Calculated properties

- alpha-GaN, complex formed by a substitutional As impurity at the N site and a substitutional Li impurity at the Ga site, lowest-energy structure taken separately for each charge: DFT-HSE06 (remark: its two charges lie on unlike sites or axes; not checked against measurements) acceptor level (0/-) above E_v 1.40 eV, pressure coefficient of ε(0/-1) − E_V 26 meV/GPa, pressure derivative of the (0/-1) level depth below the conduction-band minimum 12 meV/GPa